At the PBEsol on r2SCAN+rVV10 geometries level, an unsupported 8-cation-layer (111) slab cleaved from ferroelectric o-HfO2 (Pca21) (c as the polar axis, unpassivated) (remark: not checked against measurements; includes the effect of the field from its faces' net charge) shows a slab energy in excess of the bulk crystal divided by the total area of both surfaces of 1.532 J/m^2 and a total energy relative to the bulk m-phase (P21/c) of 328.4 meV per cation.
At the r2SCAN+rVV10 level, a free-standing (111) film of 5 cation layers cut from polar orthorhombic (Pca21) ZrO2 (polar axis c, with 1 NH3 taken up on each face per 46 Å² cell) (remark: not checked against measurements; includes the effect of the field from its faces' net charge) shows a slab energy in excess of the bulk crystal and free NH3 at 0 K, divided by the total area of both surfaces of 1.094 J/m^2, an E_rel w.r.t. monoclinic P21/c bulk and NH3(g) at 0 K of 347.2 meV per cation and an E_ads per NH3 on the clean slab (negative if exothermic) of -1.414 eV.
According to one-shot HSE06 on r2SCAN+rVV10 orbitals and geometries, an unsupported 8-cation-layer (011) slab cleaved from ferroelectric o-Hf0.5Zr0.5O2 (Pca21) (P ∥ c, alternating Hf/Zr planes, 3 H2O(ads)/37 Å² on each face) (remark: not checked against measurements; includes the effect of the field from its faces' net charge) has a slab energy in excess of the bulk crystal and free H2O at 0 K, divided by the total area of both surfaces of 0.069 J/m^2 and an E_rel w.r.t. monoclinic P21/c bulk and H2O(g) at 0 K of 86.3 meV per cation.